Calculated properties

According to r2SCAN+rVV10, thorium nitride iodide (001) (P4/nmm) (top layer I, then Th) has a vertical relaxation of surface iodine (negative towards the centre of the slab) of 0.02 Å.
At the r2SCAN level, a random alloy of Fe0.75Rh0.25Ga3 (P42/mnm) shows an average Fe–Fe nearest-neighbor distance of 2.79 Å, a mean first-shell distance R for Fe–Rh pairs of 2.84 Å, a mean first-shell distance R for Fe–Ga pairs of 2.42 Å and a mean first-shell distance R for Rh–Ga pairs of 2.50 Å.